{"formula": "gas-phase oxidative addition Rh(hfac)(CO) + NH3 → RhH(hfac)(NH2)(CO)", "case": "hfac: hexafluoroacetylacetonate", "xc": "transition-state theory with Eckart tunneling on PW6B95-D3(BJ)//ωB97X-D3(BJ)", "remark": "the same calculation in ωB97M-V missed its lab check on rates; may be far slower at low pressure; the pair may be trapped as a complex", "log10 of the high-pressure-limit rate constant (cm³ molecule⁻¹ s⁻¹) at 100 °C": -14.8, "log10 of the high-pressure-limit rate constant (cm³ molecule⁻¹ s⁻¹) at 200 °C": -14.7, "log10 of the high-pressure-limit rate constant (cm³ molecule⁻¹ s⁻¹) at 300 °C": -14.6, "log10 of the high-pressure-limit rate constant (cm³ molecule⁻¹ s⁻¹) at 400 °C": -14.4}
{"formula": "the reaction cyclo[CH(SiH)CHCHCHCH]* → (Cp)* + SiH* on Si-terminated NiSi2(111)", "xc": "optB88-vdW//rev-vdW-DF2", "remark": "the same calculation in rev-vdW-DF2 missed its lab check", "E_TS − E_IS, with the adsorbed reactant as initial state [eV]": 0.45}
{"formula": "the reaction SiHI* → SiH* + I* on Si-terminated CoSi2(111)", "xc": "RPBE//rev-vdW-DF2", "E_TS − E_IS, with the adsorbed reactant as initial state [eV]": 0.55}
{"formula": "reaction MoOBr₄(g) + e⁻ → MoOBr₃⁺(g) + Br⁻(g) + e⁻", "xc": "PBE0-D3(BJ)//ωB97X-D3(BJ)", "remark": "not checked against measurements", "minimum energy thermochemically required for the reaction at 0 K [eV]": 6.46}
{"formula": "clean Cu₂O(111) surface", "case": "ordered monolayer of the carboxylic acid C11H5F17O2 (R-COOH → RCOO* + H*, R = 1H,1H,2H,2H-perfluorodecyl, H* on a surface anion)", "xc": "optB88-vdW on rev-vdW-DF2 geometries", "remark": "not checked against measurements; a non-stoichiometric surface may be more stable; a small difference, which magnifies errors; at one density or more, includes a rearrangement of the surface; at one density or more, protons moved, so the layer isn't quite the equation's product", "reaction energy per additional molecule as coverage goes from 2.15 to 3.23 nm⁻² (negative if favourable) [eV]": -3.2}
{"formula": "Al on Si's site in a stack of amorphous SiO₂ between Ru(0001) electrodes with 1.1 more O per nm²", "case": "within the amorphous SiO₂ layer, d = 5.0 Å from the electrode's outermost plane, interface 1, 4 O neighbours, 10.5×10¹³ cm^-2", "xc": "LAK", "remark": "one site in one model; includes another atom's leaving its site; includes a wider rearrangement of the stack; not checked against measurements", "formation energy at the electrode's Fermi level (against fcc Al and Si) [eV]": -0.90}
{"formula": "polar orthorhombic (Pca21) ZrO₂ with Al on 6.25% of the cation sites and compensating vacancies on 1.56% of the O sites", "case": "+1% biaxial strain relative to the polar phase's (001) plane, lowest-energy orientation for this phase, one Zr₃₀Al₂O₆₃ SQS cell", "xc": "HSE06 on r2SCAN+rVV10 geometries", "remark": "not checked against measurements", "theoretical band gap (counting any defect levels) [eV]": 5.12}
{"formula": "zinc-blende GeSi", "sg": "F4̄3m", "case": "substitutional cerium impurity at the silicon site", "xc": "DFT-HSE06", "remark": "not checked against measurements", "highest stable charge q [e]": 1, "lowest charge state that is stable [e]": -1}
{"formula": "amorphous InGaZnO₄ cooled from the melt at 270 K/ps", "case": "O atom (bonded to 2 Ga and 1 Zn; 3.60 Å from the defect) at interstitial H (charge +1; as a hydroxyl; nearest metals In at 2.5 Å, Zn at 2.5 Å, Zn at 2.7 Å, Zn at 2.7 Å and In at 2.7 Å)", "xc": "DFT-r2SCAN", "remark": "such values missed their lab check; a learned potential made the glass; the sign means little, as η is near 1", "C_Q(¹⁷O) [MHz]": 4.16, "EFG tensor asymmetry": 0.92}
{"formula": "gaseous VO(NEtMe)3", "xc": "PBE0-D3(BJ)", "d(V-O), centre to ligand [Å]": 1.569, "d(V-N), centre to ligand [Å]": 1.847, "partial charge on the central V from IAO population analysis [e]": 1.32, "QTAIM atomic charge q(V) at the central atom [e]": 2.10}
{"formula": "the gas-phase reaction Al(N(CH3)2)2(EtCp) → AlH(N(CH3)2)(EtCp) + CH3NCH2", "xc": "rev-vdW-DF2//PBE0-D3(BJ)", "remark": "not checked against measurements", "ΔH_298K of reaction [kJ mol⁻¹]": 135.1}
{"formula": "an isolated pair of neutral Mn and Pb atoms", "case": "lowest electronic state found, classical scattering by the repulsive part of the potential, by centre-of-mass energy", "xc": "scalar-relativistic PBE0", "remark": "not checked against measurements", "transport cross-section σ_tr at E = 100 eV [Å²]": 4.91, "transport cross-section σ_tr at E = 300 eV [Å²]": 3.03, "transport cross-section σ_tr at E = 1000 eV [Å²]": 1.65, "transport cross-section σ_tr at E = 3000 eV [Å²]": 0.906}
{"formula": "clean Co(0001)", "case": "Si atom (in C3H9Si; bonded to 3 C, and to 3 Co of the surface) of reacted SiHMe3 (split into C3H9Si (on Co) and H (on Co)), θ = 1.19 nm⁻²", "xc": "PBEsol ΔSCF on r2SCAN+rVV10 geometries", "remark": "its lab check passed, but had no case like this; other products may be lower", "Si 2p3/2 XPS peak position on a Fermi-referenced binding-energy scale calibrated with one measured line [eV]": 99.48}
{"formula": "amorphous mixed oxide of indium, gallium and zinc in the atomic proportions 4:2:3", "case": "Zn atom (bonded to 4 O; 2.67 Å from the defect) at an O vacancy (charge 0; the missing O was bonded to 2 In and 1 Ga; nearest metals Ga at 1.4 Å, In at 1.8 Å, In at 2.3 Å, Zn at 2.7 Å and Zn at 3.4 Å)", "xc": "DFT-r2SCAN", "remark": "not checked against measurements; a learned potential made the glass; with the core hole its sign may differ", "initial-state chemical shift of the Zn 1s binding energy from its mean in the defect-free film [eV]": -0.19, "initial-state contribution to the Zn 1s binding energy shift, referenced to the same atom with no defect present [eV]": 0.10}
{"formula": "amorphous SiO₂ after drying, with 1.4 free OH/nm² and exposed, strained Si centers", "case": "C atom (in C3H8N; bonded to 3 H and N; one of 2 alike) of reacted Hf(NEtMe)4 (split into C6H16HfN2 (on O and Si) and 2 × C3H8N (on Si)), θ = 0.69 nm⁻²", "xc": "r2SCAN ΔSCF on r2SCAN+rVV10 geometries", "remark": "not checked against measurements; one small patch, and a learned potential made the glass; the surface is metastable, as it has a lower form; other products may be lower", "E_B(C 1s) − E_B(C 1s of C bonded to 3 H and one N in gaseous TEMAH) [eV]": 0.14, "ΔBE_initial-state(C 1s) vs. C bonded to 3 H and N in Hf(NEtMe)4(g) [eV]": 0.66, "screening contribution to the C 1s binding energy shift with respect to C bound to 3 H and N in gaseous TEMAH [eV]": -0.52}
{"formula": "the gas-phase reaction HfCl4 + Si(NH2)(OSiH3)3 → Hf(NH2)Cl3 + SiCl(OSiH3)3", "case": "second reactant: a molecular model of an amino group on oxide; surface modeled: silicon oxynitride", "xc": "ωB97X-D3(BJ)", "remark": "the pair has a much lower bound form, so the molecule may stay on the site instead", "entropy of reaction at 298 K and 1 bar [J/(mol K)]": 47.9, "zero-point energy difference (products minus reactants) [kJ mol⁻¹]": -4.3}
{"formula": "oxygen-deficient La-doped rutile TiO₂ (2 Ti-site La and 1 O vacancy in 8 f.u.)", "case": "minimum-energy arrangement among those tried, (001) film, biaxial in-plane strain = -2%, P1, ideal rutile coordinate system with a ≤ b", "xc": "DFT-PBEsol", "remark": "the same calculation in r2SCAN+rVV10 missed its lab check; the rutile cell is partly reconstructed; r2SCAN+rVV10 missed a lab check of how strain shifts anatase's soft mode; undoped rutile TiO2 comes out much too soft", "soft phonon frequency for polarization along a [cm-1]": 209, "wavenumber of the soft transverse optical phonon polarised along b [cm-1]": 221, "soft-mode frequency (E ∥ c) [cm-1]": 120, "relative contribution of the soft mode to the lattice dielectric constant along a": 0.11, "soft-mode fraction of the ionic dielectric constant along b": 0.18, "soft-mode fraction of the ionic dielectric tensor component ε_ion,cc": 0.11}
{"formula": "capture of a free electron by vapor-phase Nb(SH)₃ with dissociation to Nb(SH)₂⁻ + SH", "xc": "ωB97M-V//ωB97X-D3(BJ)", "remark": "not checked against measurements; a ground state's spin is unsure; the neutral has a lower form", "minimum energy thermochemically required for the reaction at 0 K [eV]": 2.07}
{"formula": "CuAl2", "sg": "I4/mcm", "case": "interstitial I, another low site, I takes a site of Al and pushes that atom out, I next to 4 Cu and 12 Al, host Al displaced off the lattice sites, 0.18 Å from the nearest ideal Al site", "xc": "PBEsol on rescaled r2SCAN geometries", "remark": "not checked against measurements; the small cell strains the interstitial, raising its energy", "relative energy (above r2SCAN's most stable site, which has I next to 8 Al and 4 Cu, host Al displaced off the lattice sites; without zero-point energy) [eV]": -0.11}
{"formula": "reaction SiHBr(g) → SiBr(g) + H(g)", "xc": "PBE0-D3(BJ)//ωB97X-D3(BJ)", "remark": "not checked against measurements", "BDE at 0 K [eV]": 2.92}
{"formula": "gas-phase reaction Sc(OiPr)3 + NH3 → Sc(NH2)(OiPr)2 + iPrOH", "xc": "ωB97M-V//PBE0-D3(BJ)", "remark": "not checked against measurements", "ΔH_298K for the reaction [kJ mol⁻¹]": 73.0, "Gibbs free energy of reaction at 298 K and 1 bar [kJ mol⁻¹]": 66, "Gibbs free energy of reaction at 500 K and 1 bar [kJ mol⁻¹]": 58, "Gibbs free energy of reaction at 700 K and 1 bar [kJ mol⁻¹]": 50}
{"formula": "near-surface diffusion of O away from the bulk in Al/Sc-terminated Al₃Sc(111)", "case": "adsorbed oxygen at 4.6 atoms per nm² (4 per cell), only the most loosely bound atom below the surface, moving from its most favorable site between 2.15 and 4.3 Å deep to the most favorable one at most 2.15 Å deep", "xc": "r2SCAN+rVV10 on rescaled rev-vdW-DF2 geometries", "remark": "not checked against measurements; a lower route may have been missed", "overall ΔE‡ (no ZPE correction) [eV]": 0.34}
{"formula": "amorphous Ta2O5 with 4.7 OH per nm²", "case": "tetrakis(dimethylamido)hafnium adsorbed on a full inhibitor layer of ethanol (bound by EtOH + OH* → C2H5O* + H2O; 4.7 per nm²), less one molecule per cell,, 1.27 nm² cell", "xc": "transition-state theory on r2SCAN+rVV10", "remark": "not checked against measurements; one patch of a glass that a learned potential made; the slab has a lower form; with estimated vibrations", "Arrhenius E_a for molecular desorption at 250 °C [eV]": 1.71, "log10 of the desorption prefactor of the molecularly adsorbed species in s⁻¹ at 250 °C": 23.7, "log10 of the first-order rate constant for molecular desorption in s⁻¹ at 150 °C": 3.3, "log10 of the first-order rate constant for molecular desorption in s⁻¹ at 250 °C": 7.2, "log10 of the first-order rate constant for molecular desorption in s⁻¹ at 350 °C": 9.9}
{"formula": "hydrogenated amorphous silicon carbide (SiC:H) with 42% H (modelled as Si40C44H60)", "case": "one HCl molecule, at one cell's lowest site, centred 2.29 Å from the nearest atom of the undisturbed glass, closest contact H to C 1.70 Å", "xc": "r2SCAN on r2SCAN+rVV10 geometries", "remark": "not checked against measurements; the glass is a bond-switching model; for the intact gas, which may also react with the glass", "energy of solution from the gas phase (negative if energetically favourable) [eV]": 0.16}
{"formula": "diamond cubic Si", "sg": "Fd-3m", "case": "interstitial Y, net spin 2 μB at charge +1 and 3 μB at charge 0", "xc": "DD-r2SCAN", "remark": "the spin is unsure; such values missed their lab check", "spectral width of the emission at T = 0 K (e⁻ capture, initial q = +1) [eV]": 0.08, "emission FWHM at 0 K for hole capture in charge state 0 [eV]": 0.10}
{"formula": "zinc-blende GaAs", "sg": "F-43m", "case": "O on As's site, charge -1, O relaxed off the site, no free-carrier scattering, 1e20 defects/cm³", "xc": "r2SCAN + T-matrix and Boltzmann transport", "remark": "this method missed its lab check on dopants that give free carriers; the defect's scattering is probably a little low; rough, as a distortion around the defect is nearly unstable", "average inverse relaxation time for phonon-defect scattering at 0.5 THz [ns⁻¹]": 1.1, "average inverse relaxation time for phonon-defect scattering at 1 THz [ns⁻¹]": 140, "average inverse relaxation time for phonon-defect scattering at 1.5 THz [ns⁻¹]": 42, "average inverse relaxation time for phonon-defect scattering at 2 THz [ns⁻¹]": 46, "average inverse relaxation time for phonon-defect scattering at 3 THz [ns⁻¹]": 97, "average inverse relaxation time for phonon-defect scattering at 4 THz [ns⁻¹]": 61}
{"formula": "amorphous mixed oxide of indium, gallium and zinc in the atomic proportions 1:2:1", "case": "O atom (bonded to 1 In and 2 Ga; 3.50 Å from the defect) at interstitial H (charge -1; as a hydroxyl; nearest metals Zn at 2.5 Å, Zn at 2.5 Å, Zn at 2.5 Å, Ga at 3.2 Å and Ga at 3.2 Å)", "xc": "HSE06 on r2SCAN geometries", "remark": "such values missed their lab check; a learned potential made the glass; metals trap two of the electrons, and in HSE06 such forms are almost never as stable as charge +1; includes a lasting rearrangement of the glass", "C_Q(¹⁷O) [MHz]": 6.67}
{"formula": "gaseous PtI3", "case": "name: platinum triiodide", "xc": "ωB97M-V//ωB97X-D3(BJ)", "I 5p character of the vertically ionized orbital [%]": 76, "Pt 5d character of the vertically ionized orbital [%]": 24, "RMS radius of the orbital vacated by vertical ionization [Å]": 2.1}
{"formula": "TaSi₂", "sg": "P6₂22", "case": "randomly distributed Ta_Si substitutional defects, c = 5.8/100 per lattice site, or 9% relative to Si sites only", "xc": "DFT-PBEsol", "d_min(Ta–Ta) [Å]": 2.64, "minimum Ta–Si nearest-neighbor distance [Å]": 2.55, "d_min(Si–Si) [Å]": 2.50}
{"formula": "reaction [B(OH)₄]⁻ + H₂O₂ ⇌ [B(HO₂)(OH)₃]⁻ + H₂O in aqueous solution", "case": "ligand, in any protonation state: peroxide", "xc": "LC-ωPBE-D3(BJ)/SMD//B3LYP-D4 with no outer waters", "remark": "not checked against measurements, and ωB97M-V/SMD's mean absolute error on binding constants is 8.1 log units", "log K at 25 °C": 2.7}
{"formula": "capture of a free electron by vapor-phase Co(SiH₃)(CO)₄ with dissociation to Co(SiH₃)(CO)₃⁻ + CO", "xc": "PBE0-D3(BJ)//ωB97X-D3(BJ)", "remark": "not checked against measurements; the double hybrid and the other functionals disagree", "minimum energy thermochemically required for the reaction at 0 K [eV]": -0.64}
{"formula": "amorphous mixed oxide of indium, gallium and zinc in the atomic proportions 2:3:1", "case": "In atom (bonded to 5 O and 1 H; to 6 O without the defect; 1.86 Å from the defect) at an O vacancy holding one H (charge -1; as H on metal; the missing O was bonded to 2 In and 1 Ga; nearest metals Ga at 1.8 Å, In at 2.2 Å, In at 2.2 Å, Ga at 3.4 Å and In at 3.5 Å)", "xc": "LAK on r2SCAN geometries", "remark": "such values missed their lab check, which had only other elements; a learned potential made the glass; it may ionize in a larger cell; metals trap two of the electrons, and in HSE06 such forms are almost never as stable as charge +1; includes a lasting rearrangement of the glass", "¹¹⁵In NQCC (C_Q) [MHz]": -202}